rev-vdW-DF2 run on CdSiAsF [P3m1] finished: mean density of states in a window of roughly ±0.2 eV centred on E_F = 0.338 states/eV per atom
optB88-vdW run on ZrNbO4 [P4/mmm], +3.38% shear strain between [110] and [001] finished: mean density of states in a window of roughly ±0.2 eV centred on E_F = 0.727 states/eV per atom
DFT (PBEsol) run on TiBiFe2O6 [R3], at 12 GPa finished: mean density of states in a window of roughly ±0.2 eV centred on E_F = 0.746 states/eV per atom, maximum local spin moment = 3.415 μ_B
DFT (PBE) run on Ga5CoHf [P4/mmm, #123], +0.5% biaxial strain in the (001) plane finished: mean density of states in a window of roughly ±0.2 eV centred on E_F = 0.377 states/eV per atom, E(ε) − E(0) = 0.441 meV/atom, ⟨σ_∥⟩ (tension positive) = 0.943 GPa
r2SCAN meta-GGA run on MnP-type nickel monosilicide [Pnma, #62], +2% biaxial strain in the (001) plane finished: mean density of states in a window of roughly ±0.2 eV centred on E_F = 0.240 states/eV per atom, E(ε) − E(0) = 9.947 meV/atom, ⟨σ_∥⟩ (tension positive) = 6.356 GPa
DFT (PBE) run on L10 NiCu [P4/mmm, #123], +3% uniaxial strain along [100], other dimensions held (remark: doubtful) finished: mean density of states in a window of roughly ±0.2 eV centred on E_F = 1.291 states/eV per atom
PW91 run on gold [Im-3m, #229] finished: mean density of states in a window of roughly ±0.2 eV centred on E_F = 0.271 states/eV per atom, average Fermi velocity = 14.60 10⁵ m/s
LAK run on B2 CoFe [Pm-3m, #221] finished: mean density of states in a window of roughly ±0.2 eV centred on E_F = 0.266 states/eV per atom, spin polarization near the Fermi level = 2.00 %, maximum local spin moment = 3.154 μ_B [lab value: ordered moment 3 μB (CuZn type, for Fe, ordered state)]
DFT (PBE) run on NbSnH4 [R-3m, #166] finished: mean density of states in a window of roughly ±0.2 eV centred on E_F = 0.413 states/eV per atom
RPBE run on CrNbSe2 [P-6m2, #187], +2% biaxial strain in the (10-10) plane, other dimensions held (remark: not the ground state) finished: mean density of states in a window of roughly ±0.2 eV centred on E_F = 0.419 states/eV per atom, average Fermi velocity = 3.185 10⁵ m/s, spin polarization near the Fermi level = 35.93 %, maximum local spin moment = 3.787 μ_B
DFT-LDA run on Al2NiPt [P21, #4], +1.6% biaxial strain in the (010) plane (remark: doubtful) finished: mean density of states in a window of roughly ±0.2 eV centred on E_F = 0.228 states/eV per atom
DFT (PBE) run on Cu2CaSi2 [I4/mmm, #139] finished: mean density of states in a window of roughly ±0.2 eV centred on E_F = 0.298 states/eV per atom
RPBE run on Mo2SbS2 [P21/m, #11], -2% biaxial strain in the (001) plane finished: mean density of states in a window of roughly ±0.2 eV centred on E_F = 0.334 states/eV per atom
DFT (PBEsol) run on VTaS5 [Pm, #6] finished: mean density of states in a window of roughly ±0.2 eV centred on E_F = 0.499 states/eV per atom
DFT (PBE) run on InNbLaC [P63mc, #186] finished: mean density of states in a window of roughly ±0.2 eV centred on E_F = 0.744 states/eV per atom
DFT-LDA run on MoTaN2 [P-6m2, #187] finished: mean density of states in a window of roughly ±0.2 eV centred on E_F = 0.513 states/eV per atom, average Fermi velocity = 3.585 10⁵ m/s